## ordered Cd0.25Hg0.5Zn0.25Te (space group I-4, tetragonal)
Stillinger-Weber (force field) results
shear modulus (VRH average): 17.12 GPa
polycrystalline Young's modulus (Hill): 45.55 GPa
C11: 62.49 GPa
C12: 36.09 GPa
C13: 36.03 GPa
C33: 62.18 GPa

## ordered Mg0.5Zn0.5S0.25Te0.75 (space group R3m, rhombohedral)
r2SCAN results
shear modulus (VRH average): 17.43 GPa
polycrystalline Young's modulus (Hill): 46.35 GPa
C11: 68.56 GPa
C12: 32.94 GPa
C13: 29.39 GPa

## ordered Ba0.5Sr0.5O (space group P4/mmm, tetragonal)
PBEsol results
shear modulus (VRH average): 45.76 GPa
polycrystalline Young's modulus (Hill): 116.2 GPa
C11: 143.0 GPa
C12: 59.73 GPa
C13: 49.27 GPa

## Al5Ni2Ti (space group I4/mmm, tetragonal)
PET-OMat-S (machine-learned potential) results
shear modulus (VRH average): 84.06 GPa
polycrystalline Young's modulus (Hill): 205.7 GPa
C11: 239.4 GPa
C12: 57.14 GPa
C13: 76.76 GPa
C33: 216.1 GPa

## GaCuSeTe (space group R3m, rhombohedral)
PET-OMat-S (machine-learned potential) results
shear modulus (VRH average): 15.24 GPa
polycrystalline Young's modulus (Hill): 41.51 GPa
C11: 74.04 GPa
C12: 51.10 GPa
C13: 29.90 GPa
C33: 82.08 GPa

## FeAlO4 (space group I41md)
CHGNet 0.3.0 (machine-learned potential) results
shear modulus (VRH average): 51.61 GPa
polycrystalline Young's modulus (Hill): 136.5 GPa
isotropic Poisson ratio (VRH): 0.323
longitudinal acoustic velocity (polycrystalline average): 6.869 km s⁻¹
transverse acoustic velocity v_T in polycrystalline form: 3.515 km s⁻¹
Debye temperature from elastic constants: 549.2 K

## Cu2Y2Zn (space group P4/mbm, tetragonal)
PET-OMat-S (machine-learned potential) results
shear modulus (VRH average): 20.21 GPa
polycrystalline Young's modulus (Hill): 55.30 GPa
C11: 86.63 GPa
C12: 72.36 GPa
C13: 50.32 GPa
C33: 109.0 GPa

## Co6Pd5Mn (space group Cmmm, orthorhombic)
PET-OMat-S (machine-learned potential) results
shear modulus (VRH average): 69.17 GPa
polycrystalline Young's modulus (Hill): 171.7 GPa
isotropic Poisson ratio (VRH): 0.241
longitudinal acoustic velocity (polycrystalline average): 4.514 km s⁻¹
transverse acoustic velocity v_T in polycrystalline form: 2.637 km s⁻¹
Debye temperature from elastic constants: 369.5 K

## TiCaK2Se4 (space group P1, triclinic)
PET-OMat-S (machine-learned potential) results
shear modulus (VRH average): 17.32 GPa
polycrystalline Young's modulus (Hill): 43.29 GPa
Γ-point frequency of the computational cell's topmost phonon branch: 318.9 cm-1
energy relative to the ordered P2/m structure: -21.35 meV/atom
isotropic Poisson ratio (VRH): 0.250
longitudinal acoustic velocity (polycrystalline average): 3.806 km s⁻¹

## KHgSe (space group C2/m)
MACE-MPA-0 (machine-learned potential) results
shear modulus (VRH average): 7.91 GPa
polycrystalline Young's modulus (Hill): 21.27 GPa
isotropic Poisson ratio (VRH): 0.344
longitudinal acoustic velocity (polycrystalline average): 2.460 km s⁻¹
transverse acoustic velocity v_T in polycrystalline form: 1.199 km s⁻¹
Debye temperature from elastic constants: 126.3 K

## Ba2TiGeO6 (space group P4/mmm)
SevenNet-0 (machine-learned potential) results
shear modulus (VRH average): 96.28 GPa
polycrystalline Young's modulus (Hill): 238.9 GPa
C11: 298.8 GPa
C12: 61.14 GPa
C13: 103.2 GPa
C33: 248.0 GPa

## Co3Re (space group P63/mmc, hexagonal)
SevenNet-0 (machine-learned potential) results
shear modulus (VRH average): 60.18 GPa
polycrystalline Young's modulus (Hill): 169.2 GPa
C11: 387.7 GPa
C12: 270.2 GPa
C13: 236.6 GPa
C33: 415.8 GPa

## SnSi3O8 (space group C2)
MACE-MPA-0+D3(BJ) (machine-learned potential) results
shear modulus (VRH average): 23.93 GPa
polycrystalline Young's modulus (Hill): 44.93 GPa
isotropic Poisson ratio (VRH): -0.061
longitudinal acoustic velocity (polycrystalline average): 3.867 km s⁻¹
transverse acoustic velocity v_T in polycrystalline form: 2.812 km s⁻¹
Debye temperature from elastic constants: 365.4 K

## Cu2C3S3 (space group P-1, triclinic)
PET-MAD-S 1.6 (machine-learned potential) results
shear modulus (VRH average): 21.40 GPa
polycrystalline Young's modulus (Hill): 56.68 GPa
isotropic Poisson ratio (VRH): 0.324
longitudinal acoustic velocity (polycrystalline average): 4.748 km s⁻¹
transverse acoustic velocity v_T in polycrystalline form: 2.422 km s⁻¹
Debye temperature from elastic constants: 329.4 K

## Co2Ag2Cu (space group R3m)
EAM (force field) results
shear modulus (VRH average): 44.13 GPa
polycrystalline Young's modulus (Hill): 120.0 GPa
C11: 215.6 GPa
C12: 110.5 GPa
C13: 98.26 GPa
C33: 234.1 GPa

## Ag2Pt3Ti (space group Cmmm, orthorhombic)
PET-OMAD-S (machine-learned potential) results
shear modulus (VRH average): 70.15 GPa
polycrystalline Young's modulus (Hill): 187.0 GPa
isotropic Poisson ratio (VRH): 0.333
longitudinal acoustic velocity (polycrystalline average): 4.276 km s⁻¹
transverse acoustic velocity v_T in polycrystalline form: 2.142 km s⁻¹
Debye temperature from elastic constants: 287.7 K